Simulation summary

Calculations on the etch step (*O)Si(CH3)3 + HF(g) + MeOH(g) → (*O)SiF(CH3)2 + CH3OH(g) + CH4(g) (HF replacing CH3, with MeOH as the proton's relay) on trimethylsilylated α-cristobalite SiO2(101) with 2.4 OSiMe3 and 2.4 OH per nm² (periodic surface cell, 1.63 nm² in area) with transition-state theory on rev-vdW-DF2//r2SCAN+rVV10 (remark: r2SCAN+rVV10 missed its lab check on barriers) yield a log10 of the rate constant of crossing the barrier in s⁻¹ (from the adsorbed state, 25 °C) of -23.6, a log10 of the rate constant of crossing the barrier in s⁻¹ (from the adsorbed state, 250 °C) of -8.4 and a log10 of the rate constant of crossing the barrier in s⁻¹ (from the adsorbed state, 600 °C) of -0.2.
Calculations on the reaction F* + H* → HF(g) (recombinative desorption) at the two atoms of one dimer (Si-F and Ge-H) on otherwise Cl-covered Si(001)-2×1 (2.36 nm² cell) with transition-state theory on RPBE//r2SCAN+rVV10 (remark: r2SCAN+rVV10 missed its lab check on barriers) yield a log10 of the rate constant of crossing the barrier in s⁻¹ (400 °C) of -3.5, a log10 of the rate constant of crossing the barrier in s⁻¹ (600 °C) of 0.3, a log10 of the rate constant of crossing the barrier in s⁻¹ (800 °C) of 2.7 and a log10 of the rate constant of crossing the barrier in s⁻¹ (1000 °C) of 4.4.
With transition-state theory on rev-vdW-DF2//r2SCAN+rVV10, we obtain for the etch step *Ga + *AsH + HCl(g) + H2O(g) → *Ga-Cl + *AsH-H + H2O(g) (HCl splitting its H-Cl bond over Ga and AsH, with H2O as the proton's relay) on GaAs(100)-(2×2) terminated by As dimers each carrying one H (periodic surface cell, 1.28 nm² in area) (remark: not checked against measurements) a log10 of the rate constant of crossing the barrier in s⁻¹ (from the adsorbed state, 25 °C) of -1.8, a log10 of the rate constant of crossing the barrier in s⁻¹ (from the adsorbed state, 250 °C) of 3.7 and a log10 of the rate constant of crossing the barrier in s⁻¹ (from the adsorbed state, 600 °C) of 6.5.
Calculations on the etch step (*Ge)(*GeH)Ge(OH)2 + H2O(g) + H2O(g) → (*GeH)Ge(OH)3 + *GeH + H2O(g) (H2O breaking the Ge-Ge back bond, with a second H2O as the proton's relay; once the site has reacted with 1 H2O) on H-covered Ge(110) with one adatom bound to each topmost Ge (simulation box with 1.36 nm² in-plane area) with transition-state theory on HSE06-D3(BJ)//r2SCAN+rVV10 (remark: r2SCAN+rVV10 missed its lab check on barriers) yield a log10 of the rate constant of crossing the barrier in s⁻¹ (from the adsorbed state, 25 °C) of -4.0, a log10 of the rate constant of crossing the barrier in s⁻¹ (from the adsorbed state, 250 °C) of 3.2 and a log10 of the rate constant of crossing the barrier in s⁻¹ (from the adsorbed state, 600 °C) of 7.1.
With transition-state theory on HSE06-D3(BJ)//r2SCAN+rVV10, we obtain for the etch step (*Si)3Si(OH) + HF(g) + H2O(g) → (*Si)2SiF(OH) + *SiH + H2O(g) (HF breaking the Si-Si back bond, with H2O as the proton's relay) on OH-Si(111) (every atop Si site bearing one OH) (simulation box with 1.15 nm² in-plane area) (remark: r2SCAN+rVV10 missed its lab check on barriers; a higher saddle may lie on the way) a log10 of the rate constant of crossing the barrier in s⁻¹ (from the adsorbed state, 25 °C) of -22.8, a log10 of the rate constant of crossing the barrier in s⁻¹ (from the adsorbed state, 250 °C) of -7.5 and a log10 of the rate constant of crossing the barrier in s⁻¹ (from the adsorbed state, 600 °C) of 0.7.
Calculations on the etch step (*N)3SiF + HF(g) + NH3(g) → (*N)2SiF2 + *NH + NH3(g) (HF breaking the Si-N back bond, with NH3 as the proton's relay) on β-Si3N4(10-10) with surface group densities of 4.5 nm⁻² for NH2 and 4.5 nm⁻² for NH (simulation box with 1.32 nm² in-plane area) with transition-state theory on HSE06-D3(BJ)//r2SCAN+rVV10 with a ωB97M-V cluster correction (remark: r2SCAN+rVV10 missed its lab check on barriers) yield a log10 of the rate constant of crossing the barrier in s⁻¹ (from the adsorbed state, 25 °C) of -9.7, a log10 of the rate constant of crossing the barrier in s⁻¹ (from the adsorbed state, 250 °C) of -0.4 and a log10 of the rate constant of crossing the barrier in s⁻¹ (from the adsorbed state, 600 °C) of 4.5.
Calculations on the reaction Mg(C5H5)2(g) → MgC5H5* + C5H5* (dissociative adsorption; MgC5H5 goes to the In atom and C5H5 to the P atom) at two top atoms that face each other across a trough (bare In and bare P) on InP(110) surface without adsorbates (slab model with a 1.47 nm² lateral cell) with transition-state theory on ωB97M-V//r2SCAN+rVV10 (remark: r2SCAN+rVV10 missed its lab check on barriers; a lower path may exist) yield a log10 of the rate constant of crossing the barrier in s⁻¹ (from an intermediate, 400 °C) of -1.1, a log10 of the rate constant of crossing the barrier in s⁻¹ (from an intermediate, 550 °C) of 1.3 and a log10 of the rate constant of crossing the barrier in s⁻¹ (from an intermediate, 700 °C) of 2.9.